Calculated properties

## Ag-Sn compound Ag5Sn [R32, No. 155]
MVS results
DOS within ~0.2 eV of E_F: 0.279 states/eV per atom

## L12 TiPt3 [Pm-3m, No. 221]
WC results
DOS within ~0.2 eV of E_F: 0.432 states/eV per atom
average v_F: 2.549 10⁵ m/s

## Mg-La-Zn-In compound MgLaZnIn2 [I4mm, No. 107]
DFT-HSE06 results
DOS within ~0.2 eV of E_F: 0.213 states/eV per atom

## Ti-Co compound Ti5Co [Cmmm, No. 65]
DFT (LDA) results
DOS within ~0.2 eV of E_F: 1.384 states/eV per atom

## Pt-Al compound Pt2Al [Fm-3m, No. 225]
DFT-HSE06 results
DOS within ~0.2 eV of E_F: 0.254 states/eV per atom
average v_F: 11.82 10⁵ m/s

## niobium arsenide [P4/nmm, No. 129]
DFT-PBEsol results
DOS within ~0.2 eV of E_F: 0.434 states/eV per atom
average v_F: 3.906 10⁵ m/s
directionally averaged bare plasma frequency: 4.050 eV
ħω_p,ab: 4.442 eV
Drude ħω_p (c-axis component): 3.120 eV
ρ × λ (directional average): 16.40 10⁻¹⁶ Ω m²

## NbTaSi2C4 [P3m1, No. 156], under uniaxial strain of -2.4% in the [11-20] direction, other dimensions fixed
DFT-r2SCAN results
DOS within ~0.2 eV of E_F: 0.355 states/eV per atom
total energy per atom referenced to zero strain: 9.298 meV/atom
applied uniaxial stress (σ > 0 for tension): -10.19 GPa

## Ag-Zn-In compound AgZnIn [F-43m, No. 216]
DFT-PBEsol results
DOS within ~0.2 eV of E_F: 0.344 states/eV per atom
average v_F: 12.58 10⁵ m/s
G_Hill: 9.22 GPa
E_VRH: 26.47 GPa
elastic modulus C11: 77.29 GPa
elastic modulus C12: 65.47 GPa